Crystal, Space group, Case, Functional, Remark, Result
GaAs, F-43m, "(110) antiphase boundary, laterally displaced from the ideal geometry, in-plane biaxial strain ε = −2%, periodic faults 30 Å apart", HSE06 on r²SCAN geometries, not checked against measurements, "calculated decrease in band gap 0.321 eV; ΔE_VBM (E_VBM minus that of the perfect crystal) 0.140 eV; CBM shift relative to the perfect crystal -0.182 eV; calculated reference band gap, defect-free bulk 1.473 eV"
AlN, P63mc, "(0001) I1 intrinsic stacking fault, normal strain of +3% across the plane (positive = tensile), σ⊥ held at the resulting value and its work included, one per 49 Å in a periodic cell", HSE06 on r²SCAN geometries, not checked against measurements, "calculated decrease in band gap 0.077 eV; ΔE_VBM (E_VBM minus that of the perfect crystal) 0.052 eV; CBM shift relative to the perfect crystal -0.025 eV; calculated reference band gap, defect-free bulk 5.416 eV"
CdS, F-43m, "twin lamella with a thickness of 3d (d = interplanar spacing) on (111), for the pair of interfaces, repeat distance 51 Å", HSE06 on r²SCAN geometries, not checked against measurements; a shift away from the gap comes only from the repetition, calculated decrease in band gap -0.005 eV; ΔE_VBM (E_VBM minus that of the perfect crystal) 0.005 eV; CBM shift relative to the perfect crystal 0.010 eV
SiC, P63mc, "(0001) stacking fault (4,2), 4H polytype, Zhdanov symbol read towards the Si-terminated face, fault-fault separation of 45 Å", r²SCAN, not checked against measurements, calculated decrease in band gap 0.415 eV; ΔE_VBM (E_VBM minus that of the perfect crystal) 0.012 eV; CBM shift relative to the perfect crystal -0.403 eV
BeO, P63mc, "deformation-type intrinsic stacking fault (I2) on (0001), 2% in-plane biaxial tension (strain), periodic images 48 Å apart", TASK on r²SCAN geometries, not checked against measurements, calculated decrease in band gap 0.112 eV; ΔE_VBM (E_VBM minus that of the perfect crystal) 0.038 eV; CBM shift relative to the perfect crystal -0.073 eV
InAs, F-43m, "(111) coherent twin boundary, rotation twin, +2% biaxial in-plane strain (tension positive), recurring with a period of 35 Å", TASK on r²SCAN geometries, not checked against measurements; a shift away from the gap comes only from the repetition, calculated decrease in band gap -0.001 eV; ΔE_VBM (E_VBM minus that of the perfect crystal) 0.005 eV; CBM shift relative to the perfect crystal 0.006 eV
AlSb, F-43m, "shifted antiphase boundary on (110), after sliding sideways from the ideal structure, repeated every 31 Å", HSE06 on r²SCAN geometries, not checked against measurements, "calculated decrease in band gap 0.309 eV; ΔE_VBM (E_VBM minus that of the perfect crystal) 0.197 eV; CBM shift relative to the perfect crystal -0.112 eV; calculated reference band gap, defect-free bulk 1.768 eV"
ZnSe, F-43m, "(110) antiphase boundary, laterally displaced from the ideal geometry, in-plane biaxial strain ε = −2%, periodic faults 30 Å apart", r²SCAN, not checked against measurements, calculated decrease in band gap 1.086 eV; ΔE_VBM (E_VBM minus that of the perfect crystal) 0.519 eV; CBM shift relative to the perfect crystal -0.567 eV
BN, F-43m, "inclusion of four hexagonally stacked layers on (111), both faces together, repeated every 52 Å", TASK on r²SCAN geometries, not checked against measurements; a shift away from the gap comes only from the repetition, calculated decrease in band gap 0.058 eV; ΔE_VBM (E_VBM minus that of the perfect crystal) 0.089 eV; CBM shift relative to the perfect crystal 0.031 eV
ZnS, F-43m, "(110) antiphase boundary, after in-plane rigid-body translation from the ideal structure, repeat period 30 Å", r²SCAN, not checked against measurements, calculated decrease in band gap 1.648 eV; ΔE_VBM (E_VBM minus that of the perfect crystal) 1.154 eV; CBM shift relative to the perfect crystal -0.494 eV
CdTe, F-43m, "(110) antiphase boundary, after in-plane rigid-body translation from the ideal structure, 3% tensile strain normal to the plane, including work against the constant stress, fault spacing 31 Å", r²SCAN, not checked against measurements, calculated decrease in band gap 0.590 eV; ΔE_VBM (E_VBM minus that of the perfect crystal) 0.401 eV; CBM shift relative to the perfect crystal -0.189 eV
ZnO, P63mc, "(10-10) IDB*, 2% in-plane biaxial tension (strain), periodic images 30 Å apart", r²SCAN, not checked against measurements; a shift away from the gap comes only from the repetition, calculated decrease in band gap -0.010 eV; ΔE_VBM (E_VBM minus that of the perfect crystal) 0.004 eV; CBM shift relative to the perfect crystal 0.014 eV
InP, P63mc, "(11-20) prismatic stacking fault, periodic array of 1/2[1-101] faults at 29 Å intervals", HSE06 on r²SCAN geometries, not checked against measurements; a shift away from the gap comes only from the repetition, calculated decrease in band gap 0.046 eV; ΔE_VBM (E_VBM minus that of the perfect crystal) 0.056 eV; CBM shift relative to the perfect crystal 0.010 eV
CdSe, P63mc, "(11-20) IDB*, after in-plane rigid-body translation from the ideal structure, repeat period 30 Å", HSE06 on r²SCAN geometries, not checked against measurements; a shift away from the gap comes only from the repetition, calculated decrease in band gap -0.018 eV; ΔE_VBM (E_VBM minus that of the perfect crystal) 0.004 eV; CBM shift relative to the perfect crystal 0.022 eV
GaN, P63mc, "(10-10) IDB*, 2% in-plane biaxial tension (strain), periodic images 30 Å apart", TASK on r²SCAN geometries, not checked against measurements; a shift away from the gap comes only from the repetition, calculated decrease in band gap -0.026 eV; ΔE_VBM (E_VBM minus that of the perfect crystal) -0.004 eV; CBM shift relative to the perfect crystal 0.022 eV
Ge, P63/mmc, "I1 stacking fault on (0001), repeated every 50 Å", HSE06 on r²SCAN geometries, a shift away from the gap comes only from the repetition, calculated decrease in band gap -0.018 eV; ΔE_VBM (E_VBM minus that of the perfect crystal) -0.012 eV; CBM shift relative to the perfect crystal 0.006 eV